First-principles data

PBEsol gives AuGaPAs(11-20) surface (space group No. 160) (3.9 Å film) (remark: doubtful: it includes the strain energy of another functional's geometry) a surface energy of 0.58 J m-2.